Calculated properties

crystal & symmetry & system & functional & remark & result \\
\hline
skutterudite LaRu$_{4}$Sb$_{12}$ & - & dilute Cu impurity & r²SCAN & it replaces Ru; with a chemical potential of -0.98 eV for the replaced atom & enthalpy of solution from the pure element -0.43 eV \\
Nb3Cr3N & Fd-3m & dilute Mg solute & r²SCAN & it replaces Nb; with a chemical potential of 0.0 eV for the replaced atom & enthalpy of solution from the pure element 1.15 eV \\
TiSi (titanium monosilicide) & Cmcm & dilute Sc impurity & r²SCAN & it replaces Ti; with a chemical potential of -1.52 eV for the replaced atom & enthalpy of solution from the pure element -1.39 eV \\
epsilon-iron monosilicide & - & dilute As impurity & r²SCAN & it replaces Si; with a chemical potential of -0.4 eV for the replaced atom & enthalpy of solution from the pure element 0.75 eV \\
rhombohedral elemental bismuth & - & dilute As impurity & r²SCAN+rVV10 & it replaces Bi & enthalpy of solution from the pure element 0.15 eV; heat of solution ΔH$_{sol}$ at the solubility limit 0.25 eV; solute misfit volume -12.7 Å³ per solute atom \\
bismuth titanium oxide BiTi$_{8}$O$_{7}$ & Cmmm & dilute Si impurity & r²SCAN & it replaces Bi; with a chemical potential of -0.05 eV for the replaced atom & enthalpy of solution from the pure element -1.03 eV \\
intermetallic SrCuBi & P6$_{3}$/mmc & dilute Sn impurity & r²SCAN+rVV10 & it replaces Bi; with a chemical potential of -0.19 eV for the replaced atom & enthalpy of solution from the pure element 0.12 eV \\
α-moly disilicide & I4/mmm & dilute Ta impurity & r²SCAN & it replaces Mo; with a chemical potential of -1.41 eV for the replaced atom & enthalpy of solution from the pure element -0.96 eV \\